DFT (PBEsol) predicts that TiSi in Cmmm has a volume of 14.1 Å³ per atom.
PET-OMat-S (machine-learned potential) gives HfZr₄N₅ in #166 a shear modulus (Hill average) of 130.3 GPa, a Young's modulus (Hill average) of 330.7 GPa, an elastic constant C11 of 403.4 GPa, an elastic constant C12 of 143.3 GPa, an elastic constant C13 of 170.8 GPa and an elastic constant C33 of 371.8 GPa.